DFT results

1. vitreous Si₄O₅N₂, reaction Si-O + HBr → Si-Br + H-O of one molecule with one Si-O bond, at one 1.64 Å bond picked for a low transition state and for a low product, with the attacked Si bonded to 3 O and 1 N, and the leaving O to 2 Si at an angle of 94° to the bond, in the product: r2SCAN+rVV10 (remark: a learned potential made the glass) internuclear distance r between the attacked silicon and the leaving oxygen 2.53 angstrom, d(Si–Br) between the attacked atom and the Br from the molecule 2.27 angstrom, separation of the migrating hydrogen from the molecule-derived bromine 2.89 angstrom, internuclear distance r from the migrating H to the leaving-group O 0.97 angstrom
2. vitreous MgSiO₃, reaction Si-O + HCl → Si-Cl + H-O of one molecule with one Si-O bond, at one Si–O bond, 1.63 Å long, picked to give a low transition state, the attacked Si bound to 4 O and the leaving O bound to 1 Si and 2 Mg at 113° and 127° to the bond, once reacted: r2SCAN+rVV10 (remark: a learned potential made the glass; other bonds change too; the molecule falls apart with no barrier; the attacked bond doesn't fully break) internuclear distance r between the attacked silicon and the leaving oxygen 1.74 angstrom, d(Si–Cl) between the attacked atom and the Cl from the molecule 2.66 angstrom, separation of the migrating hydrogen from the molecule-derived chlorine 2.31 angstrom, internuclear distance r from the migrating H to the leaving-group O 0.98 angstrom
3. fluorosilicate glass (SiOF) with 7% F (modelled as Si36F8O68), reaction Si-O + H2S → Si-SH + H-O of one molecule with one Si-O bond, at one 1.62 Å bond picked for a low transition state, with the attacked Si bonded to 1 F and 3 O, and the leaving O to 2 Si at an angle of 122° to the bond, with the molecule beside it, before it reacts: r2SCAN+rVV10 (remark: the glass is a bond-switching model) internuclear distance r between the attacked silicon and the leaving oxygen 1.62 angstrom, d(Si–S) between the attacked atom and the S from the molecule 3.70 angstrom, separation of the migrating hydrogen from the molecule-derived sulfur 1.34 angstrom, internuclear distance r from the migrating H to the leaving-group O 3.36 angstrom
4. amorphous HfSiO4, reaction Si-O + HCl → Si-Cl + H-O of one molecule with one Si-O bond, at one 1.6 Å bond picked for a low product, with the attacked Si bonded to 4 O, and the leaving O to 2 Si at an angle of 130° to the bond, in the product: r2SCAN+rVV10 (remark: a learned potential made the glass; the molecule splits at another bond first; the attacked bond doesn't fully break) internuclear distance r between the attacked silicon and the leaving oxygen 1.84 angstrom, d(Si–Cl) between the attacked atom and the Cl from the molecule 2.10 angstrom, separation of the migrating hydrogen from the molecule-derived chlorine 2.95 angstrom, internuclear distance r from the migrating H to the leaving-group O 1.00 angstrom
5. low-density SiO₂ glass, reaction Si-O + NH3 → Si-NH2 + H-O of one molecule with one Si-O bond, initial state with the molecule next to one representative site: d(Si–O) = 1.63 Å, ∠Si–O–Si = 136°, attacked Si neighbors 4 O, leaving O neighbors 2 Si: r2SCAN+rVV10 (remark: the glass is a bond-switching model) internuclear distance r between the attacked silicon and the leaving oxygen 1.67 angstrom, d(Si–N) between the attacked atom and the N from the molecule 2.05 angstrom, separation of the migrating hydrogen from the molecule-derived nitrogen 1.02 angstrom, internuclear distance r from the migrating H to the leaving-group O 2.66 angstrom
6. a-SiOₓ (x = 1.5, Si₄₄O₆₆ model), reaction Si-O + NH3 → Si-NH2 + H-O of one molecule with one Si-O bond, Si–O site (1.63 Å, chosen for a low product energy), product: attacked Si bonded to 4 O, leaving O to 2 Si, angle 153° relative to the bond: r2SCAN+rVV10 (remark: the glass is a bond-switching model) internuclear distance r between the attacked silicon and the leaving oxygen 2.69 angstrom, d(Si–N) between the attacked atom and the N from the molecule 1.71 angstrom, separation of the migrating hydrogen from the molecule-derived nitrogen 3.49 angstrom, internuclear distance r from the migrating H to the leaving-group O 0.98 angstrom
7. Si₃₆O₇₅H₆ model of amorphous SiO₂ with a 1:6 OH-to-Si ratio, reaction Si-O + CH3OH → Si-OCH3 + H-O of one molecule with one Si-O bond, at one 1.61 Å Si–O bond picked for a low product, with the attacked Si bonded to 4 O, and the leaving O to 2 Si at 141° to the bond, with the molecule next to it before reaction: r2SCAN+rVV10 (remark: the glass is a bond-switching model) internuclear distance r between the attacked silicon and the leaving oxygen 1.68 angstrom, d(Si–O) between the attacked atom and the O from the molecule 1.97 angstrom, separation of the migrating hydrogen from the molecule-derived oxygen 0.99 angstrom, internuclear distance r from the migrating H to the leaving-group O 2.31 angstrom
8. amorphous Si2N2O, reaction Si-O + H2S → Si-SH + H-O of one molecule with one Si-O bond, at one 1.61 Å bond picked as typical, with the attacked Si bonded to 1 O and 3 N, and the leaving O to 2 Si at an angle of 163° to the bond, with the molecule beside it, before it reacts: r2SCAN+rVV10 (remark: a learned potential made the glass; other bonds change too) internuclear distance r between the attacked silicon and the leaving oxygen 1.63 angstrom, d(Si–S) between the attacked atom and the S from the molecule 3.21 angstrom, separation of the migrating hydrogen from the molecule-derived sulfur 1.35 angstrom, internuclear distance r from the migrating H to the leaving-group O 3.87 angstrom
9. a-SiOₓ (x = 1.75, Si₄₀O₇₀ model), reaction Si-O + H2 → Si-H + H-O of one molecule with one Si-O bond, at one typical 1.61 Å bond of the attacked SiO4 unit, leaving O shared by 2 Si with a bond angle of 123°, product-state values: r2SCAN+rVV10 (remark: the glass is a bond-switching model) internuclear distance r between the attacked silicon and the leaving oxygen 2.89 angstrom, separation between the Si under attack and the incoming molecule's attacking H 1.43 angstrom, distance d(H–H) between the molecule's attacking atom and the atom being transferred 3.10 angstrom, internuclear distance r from the migrating H to the leaving-group O 0.97 angstrom